First-principles data

r2SCAN run on Co3Ni (space group Imm2) finished: formation energy = 0.0 eV/atom
r2SCAN run on YScMg2Ag4 (space group R-3m, rhombohedral) finished: elastic constant (C11) = 118 GPa, elastic constant (C12) = 56.4 GPa, elastic constant (C13) = 55.6 GPa, elastic constant (C33) = 107 GPa, elastic constant (C44) = 23.6 GPa, elastic constant (C14) = -9.3 GPa